PBEsol run on SnSe2 (I-42d), -3% uniaxial deformation along [110] (remark: doubtful: it relaxed to a cell whose proportions differ from the given one's by over 8%; without LO-TO splitting) finished: highest Γ-point phonon frequency = 237 1/cm